{"formula": "non-crystalline Hf0.64Ti0.36O2", "xc": "r2SCAN", "remark": "a learned potential made the glass", "static dielectric constant": 21.9}
{"formula": "amorphous Zn64Sn19Si17 oxide", "xc": "r2SCAN", "remark": "a learned potential made the glass", "static dielectric constant": 12.2}